Simulation summary

crystal, symmetry, case, method, result
Ca2Pd6B, "Fm-3m, cubic", -, DFT (r2SCAN), r2SCAN resistivity of a square wire of width 8 nm at 300 K 29.6 micro-ohm cm
Mg4VO5, "R-3m, rhombohedral", temperature: 300, Boltzmann equation in r²SCAN+U, "mean relative phonon linewidth at 300 K (BTE, r2SCAN+U) 0.66 %; relative contribution of phonon coherences to the lattice thermal conductivity at 300 K (BTE, r2SCAN+U) 1.81 %"
SrRu2H6, "Fd-3m, cubic", -, hybrid DFT (HSE06), mean atomic volume 9 Å3/atom
Hf3ZrO8, "P1, triclinic", -, DFT (r2SCAN), mean atomic volume 11 Å3/atom
Al7O3(PO4)5, P1, -, DFT (r2SCAN), ΔE_f -2.9 eV per atom
Sn2Se3, "P-3m1, trigonal", -, rev-vdW-DF2, theoretical bandgap 0.0 eV
cubic ZrC, -, -, "r²SCAN, from the Fermi surface", mean intraband plasma frequency 3.30 eV
Sc3Al17N17, "P3m1, trigonal", -, DFT (r2SCAN), ΔE_f -1.5 eV per atom
Bi12WMo3Te2O36, "P1, triclinic", -, DFT (r2SCAN), ΔE_f -1.6 eV per atom
Ag2CdGeTe4, "I-4, tetragonal", -, DFT (r2SCAN), bulk modulus K 43 GPa
Hf2Pt2InSb, I-42d, -, "r²SCAN+rVV10 with the gap of HSE06, with independent particles", extinction coefficient κ of the film at a wavelength of 365 nm 2.84; film RI at 365 nm 3.89
Cu2SiTe3, Cc, -, "strained cells' levels (r²SCAN, without spin-orbit coupling)", hole deformation potential 2.5 eV